DFT results

[r²SCAN] Au (gold) [No. 225], platinum on the gold sublattice at the γus configuration for (111) slip by 1/6[11-2]: Q_Bader(Pt), site nearest the fault plane = -0.12 e, d_min(Pt–X) at the site nearest the fault plane, X = any neighboring atom = 2.832 Å, QTAIM charge of Pt at a site remote from the fault = -0.12 e, dNN(Pt) far from the fault = 2.893 Å, defect relaxation volume away from the fault, in the bulk-like region = -2.7 Å3